{"compound": "decomposition of adsorbed CH₃CO to adsorbed CH₃ and adsorbed CO on the Pt(111) surface", "method": "rev-vdW-DF2", "C-C distance in the transition state (breaking bond) [Å]": 1.96, "magnitude of the transition state's imaginary frequency (rigid slab) [cm-1]": 658, "net Bader charge on the adsorbate in the transition state [e]": -0.01, "zero-point correction to the forward barrier [eV]": -0.11}
{"compound": "hydroxylated wurtzite ZnO(0001), with 5.6 bridging OH per nm²", "system": "1.08 nm² cell", "method": "r2SCAN+rVV10", "remark": "the polar slab has an unscreened field", "highest occupied level of the slab (relative to vacuum) [eV]": -4.23, "lowest unoccupied level of the slab (relative to vacuum) [eV]": -2.66}